Task: estimate the DFT (r2SCAN) result for Sr$_5$Ta$_4$O$_{15}$ in P$\bar{3}$c1, No. 165.
Answer: volume 13 Å³ per atom

Task: estimate the hybrid DFT (HSE06) result for YCu$_2$ScTe$_2$Se$_2$ in P2$_1$/m, No. 11.
Answer: volume 25 Å³ per atom